[r2SCAN + SOC + Boltzmann transport with a constant mean free path] tetragonal Ni4Y3B4C3 in I4/mmm, r2SCAN-relaxed structure (remark: not checked against measurements): transverse orbital magnetoresistance Δρ/ρ at Bλ = 100 T nm (averaged over three axes) = 3.2 %, transverse orbital magnetoresistance Δρ/ρ at Bλ = 1000 T nm (averaged over three axes) = 76 %, longitudinal orbital magnetoresistance Δρ/ρ at Bℓ = 100 T nm, averaged over three axes = 1.2 %, longitudinal orbital magnetoresistance Δρ/ρ at Bℓ = 1000 T nm, averaged over three axes = 17 %
[LAK + Boltzmann transport with a constant mean free path] cubic HgY in Pm-3m, r2SCAN-relaxed structure (remark: not checked against measurements): transverse orbital magnetoresistance Δρ/ρ at Bλ = 100 T nm (averaged over three axes) = 1.1 %, transverse orbital magnetoresistance Δρ/ρ at Bλ = 1000 T nm (averaged over three axes) = 24 %, longitudinal orbital magnetoresistance Δρ/ρ at Bℓ = 100 T nm, averaged over three axes = 0.20 %, longitudinal orbital magnetoresistance Δρ/ρ at Bℓ = 1000 T nm, averaged over three axes = 4.3 %